compound, space group, system, theory, remark, result
CHNH2 adsorbed on Ni/Si-terminated NiSi(010) (axes b < a < c), -, -, RPBE//rev-vdW-DF2, the same calculation in rev-vdW-DF2 missed its lab check, "ΔE_f (vs. CH4(g), NH3(g), H2(g)) 1.23 eV"
2H-MoS2, -, copper interstitial, DD-RSH-CAM, a lower state may be missing; less sure for a partly filled d or f shell; this method missed its lab check, (0/+) CTL above the VBM 1.22 eV; (0/+) CTL below the CBM 0.25 eV
gaseous OsF3, -, name: osmium trifluoride, B2GP-PLYP-D3(BJ)//ωB97X-D3(BJ), not checked against measurements, VIE 10.39 eV; AIE 9.66 eV; vertical electron affinity EA_v 2.26 eV; adiabatic electron affinity (AEA) 2.62 eV
Al on N's site in free-standing monolayer h-BN, -, -, r2SCAN+rVV10 with spin–orbit coupling, the same atoms are lower as another defect; the conduction band edge is a weakly bound state; such values missed their lab check, (0/+) CTL below the CBM 4.23 eV; (-/0) CTL below the CBM 1.44 eV
the reaction CHCHCHC* → CHCHC* + CH* on Ru(10-11), -, -, harmonic transition-state theory on r2SCAN+rVV10//rev-vdW-DF2, the same calculation in rev-vdW-DF2 missed its lab check on barriers, "log10 of the forward rate coefficient in s⁻¹ at 200 °C 5.1; log10 of the forward rate coefficient in s⁻¹ at 300 °C 6.5; log10 of the forward rate coefficient in s⁻¹ at 400 °C 7.5; 300 °C reverse rate constant per site at unit coverages, log10(k/s⁻¹) 0.0"
AlCl3 adsorbed on β-Si3N4(0001) with 6.0 F and 6.0 NH per nm², -, "coverage 0.67 per nm², intact", CCSD(T)-corrected RPA+rSE//r2SCAN+rVV10, "not checked against measurements; counts from the monomer, though the vapour can be largely dimers", adsorption energy (negative if bound) -0.99 eV
amorphous In-Ga-Zn oxide (In:Ga:Zn = 1:3:2), -, "Zn atom (neighbours O at 1.86, 1.93 and 1.95 Å; nearest metal Ga at 2.91 Å; 3.51 Å from the defect) at interstitial H (charge +1; as a hydroxyl; nearest metals Ga at 2.4 Å, Ga at 2.5 Å, Ga at 2.5 Å, Ga at 2.7 Å and In at 3.2 Å)", r2SCAN, "not checked against measurements; a learned potential made the glass; without the cell's charged background, about 0.2 eV higher per unit of positive charge; with the core hole its sign may differ", initial-state Zn 1s core-level binding energy shift relative to the Zn average in the defect-free film 0.92 eV; initial-state Zn 1s core-level shift (CLS) from the same atom's binding energy in the pristine structure 0.76 eV
WC, "P-6m2, no. 187", "freestanding nanowire (growth direction [0001], diameter 0.61 nm), 8 atoms per unit cell, composition W4C4", RPBE on rescaled r2SCAN geometries, not checked against measurements; partly reconstructed from the ideal cut, energy ΔE above the bulk crystalline phase (T = 0 K) 1.286 eV/atom; (E − E_bulk)/A at 0 K (A the nominal surface area) 2.98 J/m2
"surface reaction TiF4_ad → TiF3_ad + F_ad on Si-precovered, Si-terminated C54-TiSi2(111) (8.8 Si_ad nm⁻²)", -, periodic surface cell of 1.36 square nanometres, rev-vdW-DF2, this method puts whole depositions too far uphill, ΔE of reaction with adsorbates at infinite separation -0.03 eV
gaseous HfCl(NMe2)2, -, name: chlorobis(dimethylamido)hafnium, ωB97M-V without VV10//ωB97X-D3(BJ), -, total dipole moment 3.00 D
monoclinic HfO2, P21/c, "Al on Hf's site next to N on O's site, charge +3, spin 1/2, on the O site with 3 Hf at a mean 2.08 Å, about C1 symmetry, nucleus: Hf with 6 O at 2.00 to 2.24 Å and 1 N at 2.84 Å, 2.84 Å from the atom with the most spin", HSE06, -, site spin magnetisation (Voronoi-cell integration) 0.011 electrons; atomic d spin population ρ_d (PAW sphere) 0.009 electrons
clean (100) surface of TiN, -, "MoOF4 adsorbed on a full inhibitor layer of aniline (bound by aniline → C6H6N* + ½ H2; 4.5 per nm²), 1.78 nm² periodic slab model", transition-state theory on r2SCAN+rVV10, "not checked against measurements; the adsorbed precursor is ionized, so this holds only at about one per cell; with estimated vibrations", "Arrhenius activation energy for molecular desorption (400 °C) 0.74 eV; lg(A/s⁻¹) for desorption of the undissociated molecule, T = 400 °C 15.9; 250 °C rate constant for desorption as the intact molecule, as log10(k/s⁻¹) 8.8; 400 °C rate constant for desorption as the intact molecule, as log10(k/s⁻¹) 10.4; 550 °C rate constant for desorption as the intact molecule, as log10(k/s⁻¹) 11.4"
am-InGaZnO4, -, "Ga atom (bonded to 5 O; to 4 O without the defect; 3.48 Å from the defect) at an O vacancy (charge +2; the missing O was bonded to 1 In and 3 Zn; nearest metals Zn at 2.0 Å, In at 2.2 Å, Zn at 2.4 Å, Zn at 2.7 Å and Zn at 3.3 Å)", r2SCAN, "such values missed their lab check; a learned potential made the glass; includes a lasting rearrangement of the glass; the sign means little, as η is near 1", nuclear quadrupole coupling constant C_Q of ⁷¹Ga -15.9 MHz; η (EFG) 0.91
a 4-layer stack of WS2 in AbA CaC AcA CaC stacking, -, "sites lettered from the bottom, anions in capitals", r2SCAN+rVV10, not checked against measurements, average electrostatic potential at the atoms of layer 2 relative to those of layer 1 (layers numbered from the bottom) 60.5 mV; interlayer electron transfer from layer 1 up to layer 2 -1.70 ×10¹² cm⁻²; average electrostatic potential at the atoms of layer 3 relative to those of layer 2 (layers numbered from the bottom) -0.2 mV; interlayer electron transfer from layer 2 up to layer 3 0.03 ×10¹² cm⁻²; average electrostatic potential at the atoms of layer 4 relative to those of layer 3 (layers numbered from the bottom) -6.9 mV; interlayer electron transfer from layer 3 up to layer 4 0.06 ×10¹² cm⁻²
O2-on-Se defect in unsupported monolayer InSe, -, -, HSE06, the carrier is lower when delocalised; one charge is never the lowest in HSE06 (negative U); such values missed their lab check, (-/0) CTL above the VBM 2.85 eV; (-/0) CTL below the CBM -0.58 eV; defect level ε(0/-1) with respect to the vacuum level -3.58 eV; (2-/-) CTL above the VBM 2.29 eV; (2-/-) CTL below the CBM -0.02 eV; defect level ε(-1/-2) with respect to the vacuum level -4.14 eV
tetragonal (P42/nmc) HfO2 with Al on 6.25% of the cation sites and compensating vacancies on 1.56% of the O sites, -, "clamped to the polar phase's (111) plane at -3% biaxial strain, in its own lowest orientation, one quasi-random Hf30Al2O63 cell", LDA, "not checked against measurements; the tetragonal cell is distorted, and is tetragonal only on average", "min(a_pc, b_pc, c_pc) 4.995 Å; intermediate-length cell edge in the pseudocubic setting 5.037 Å; long-axis lattice parameter of the pseudocubic cell 5.139 Å"
interstitially incorporated Li in H-containing amorphous SiBCN (8% H), -, "for q = +1, averaged over cells with only the lowest-energy site of each counted", r2SCAN, this method missed its lab check; the glass is a bond-switching model; the guest binds to a flaw of the glass in some cells, distance between Li and the closest atom 2.06 Å
reaction Al(dmap)(CH3)2* → Al(CH3)2* + dmap* on Al/Ni-terminated NiAl(110), -, dmap: 1-dimethylamino-2-propoxide, harmonic transition-state theory on optB88-vdW//rev-vdW-DF2, the same calculation in rev-vdW-DF2 missed its lab check on barriers; DFT didn't follow the whole path, "log10 of the forward rate coefficient in s⁻¹ at 200 °C 0.2; log10 of the forward rate coefficient in s⁻¹ at 300 °C 2.6; log10 of the forward rate coefficient in s⁻¹ at 400 °C 4.4; 300 °C reverse rate constant per site at unit coverages, log10(k/s⁻¹) 5.1; log10 of the probability of reaction per surface impingement from the gas at 300 °C -2.5"
CH2CH adsorbed on Si-terminated Mo3Si(110), -, -, rev-vdW-DF2, -, shortest adsorbate-to-substrate C–Si bond distance 1.87 Å; shortest adsorbate-to-substrate C–Mo bond distance 2.42 Å; longest C-H bond length in the adsorbate 1.10 Å; C–C bond length in the adsorbate 1.39 Å
"silanol-terminated SiO2(101) in the α-cristobalite structure, α_OH = 4.9 OH/nm² (single silanols only)", -, "reaction O-GaMe2* + H2O → O-GaMe(OH)* + CH4 (co-reactant's ligand exchange; following O-H* + GaMe3 → O-GaMe2* + CH4; the grafted Ga is bonded to one O and one OH of the surface), 1.63 nm² simulation cell", rev-vdW-DF2//r2SCAN+rVV10, not checked against measurements, "reactant adsorption energy (negative if bound) -0.81 eV; energy of the separated products relative to the separated reactants -0.59 eV; reaction energy ΔE, separated reactants → separated products, at the most favorable site found -1.09 eV; reaction energy from separated reactants to adsorbed products, before desorption -0.73 eV; desorption energy of the gaseous product 0.14 eV"
NbNiGe, Pnma, axes b < a < c, r2SCAN, -, a-axis length 6.297 Å; lattice constant b 3.754 Å; lattice constant c 7.175 Å
O vacancy near the monoclinic-HfO2(001)/amorphous-SiO2 interface, -, "depth 2.6 Å into m-HfO2 measured from interface 2, 4 Hf neighbours", r2SCAN, one site in one model; the same calculation in HSE06 missed its lab check, "trap energy above the monoclinic HfO2 valence band, +2/+1 transition 3.07 eV; trap energy above the monoclinic HfO2 valence band, +1/0 transition 3.30 eV"
the asymmetric 41.0° grain boundary (1 -11 7)/(3 -3 1) (Σ57) in CsCl-type RuAl, -, -, r2SCAN, not checked against measurements, GBE 1.81 J/m2
"one Ni atom on free-standing graphene with a single C vacancy, at 4% biaxial tension", -, -, HSE06+rVV10 on r2SCAN+rVV10 geometries, the same calculation in r2SCAN+rVV10 missed its lab check, "E_sheet + E_free atom − E_sheet+atom at the most stable site 6.46 eV; ΔE_TS for atom permeation, referenced to the gas-phase atom -5.31 eV; relative energy of the deepest site (zero: adatom on pristine sheet) -5.45 eV; transition-state energy of through-layer migration, adatom on the pristine layer as reference -4.31 eV"